DFT results

Q: What does RPBE give for the (100) face of NdNi4In intermetallic in F-43m, #216 (remark: on (100), next to Nd and Ni)?
A: The barrier to splitting adsorbed CO in RPBE is 1.62 eV, the transition-state energy for splitting CO in RPBE is -0.02 eV and the energy of CO's fragments side by side in RPBE is -0.90 eV.

Task: estimate the RPBE result for the (001) face of Th3Ni2B2C3 in I4/mmm, #139 (remark: on the first side of (001), nearest to C and Th).
Answer: barrier to splitting adsorbed CO in RPBE 0.45 eV and energy of CO's fragments side by side in RPBE -1.51 eV